First-principles data

compound; symmetry; system; theory; remark; result
zincblende HgSe; F-43m, No. 216; electrons as charge carriers; r2SCAN+SOC; The undoped crystal's own electrons and holes change the coefficient by 10 μV/K or more up to 10¹⁸ per cm³ at 300 K, up to 10¹⁹ at 600 K and up to 10¹⁹ at 900 K, and the second set's often at heavier doping and lower temperature too. Those values hang on the overlap, and on giving electrons and holes the same relaxation time. r2SCAN can close a real gap. HSE06 gives these bands no gap; "Seebeck coefficient at room temperature and a carrier concentration of 1e+18 cm⁻³ -62 uV/K; Seebeck coefficient at room temperature and a carrier concentration of 1e+19 cm⁻³ -77 uV/K; Seebeck coefficient at room temperature and a carrier concentration of 1e+20 cm⁻³ -24 uV/K"
SnPdF6; R-3, No. 148; -; r2SCAN meta-GGA; -; "first moment of the normalized palladium partial phonon density of states 161 1/cm; first moment of the normalized tin partial phonon density of states 218 1/cm; first moment of the normalized fluorine partial phonon density of states 301 1/cm"